Calculations on tetragonal TiTaRuCo (110) (P4mm, tetragonal) (t<sub>film</sub> = 8.6 Å) with DFT-PBEsol yield an E<sub>surf</sub> of 2.4 J/m^2.
Calculations on beta-trisilicon tetranitride (0001) (t<sub>film</sub> = 5.9 Å) with optB88-vdW (remark: doubtful: it includes the strain energy of another functional's geometry) yield an E<sub>surf</sub> of 2.9 J/m^2. As measured, Si3N4 (phase not stated) has a mean surface energy of 1.8 J/m² (clean powder surface).
With PET-OMat-S (machine-learned potential), we obtain for tetragonal ZrCuSiAs (100) (P4/nmm, tetragonal) (t<sub>film</sub> = 9.1 Å) an E<sub>surf</sub> of 1.6 J/m^2.
Calculations on orthorhombic TlGaAlP<sub>3</sub> (010) (Imm2, orthorhombic) (t<sub>film</sub> = 8.0 Å) with vdW-DF-cx (remark: doubtful: it includes the strain energy of another functional's geometry) yield an E<sub>surf</sub> of 0.8 J/m^2.
Calculations on the (010) surface of Ge2BiSbTe5 (Cm) (6.1 Å film) with DFT-r2SCAN (remark: doubtful: it includes the strain energy of another functional's geometry) yield an E<sub>surf</sub> of 0.1 J/m^2.
With DFT-PBEsol, we obtain for an InGaAl2Sb4(010) slab (Cm) (d_slab = 11.0 Å) an E<sub>surf</sub> of 0.5 J/m^2.
With WC, we obtain for alpha-lithium metagallate (11-20) (R-3m, rhombohedral) (t<sub>film</sub> = 7.3 Å) (remark: doubtful: it includes the strain energy of another functional's geometry) an E<sub>surf</sub> of 1.8 J/m^2.
Calculations on the (10-10) surface of α-Ta2C (P-3m1) (10.8 Å film) with DFT-PBEsol (remark: doubtful: it includes the strain energy of another functional's geometry) yield an E<sub>surf</sub> of 4.1 J/m^2.
Calculations on rutile-type silicon(IV) oxide (101) (t<sub>film</sub> = 4.5 Å) with BKS (force field) yield an E<sub>surf</sub> of 3.4 J/m^2. Experimentally, SiO2 (amorphous) has a mean surface energy of 0.259 J/m² (296 K, surface enthalpy, dried precipitated silica gel, heat of solution calorimetry).
Calculations on the (100) facet of Cs2PdI6 (I4/mmm) (d_slab = 13.8 Å) with DFT-r2SCAN yield an E<sub>surf</sub> of 0.1 J/m^2.
Calculations on the (010) surface of AuSe (C2/m) (7.5 Å film) with DFT-PBE (remark: doubtful: it includes the strain energy of another functional's geometry) yield an E<sub>surf</sub> of 0.7 J/m^2.
Calculations on a (010) slab of alumotantite (aluminum orthotantalate) (t<sub>film</sub> = 11.3 Å) with AM05 (remark: doubtful: it includes the strain energy of another functional's geometry) yield an E<sub>surf</sub> of 1.4 J/m^2.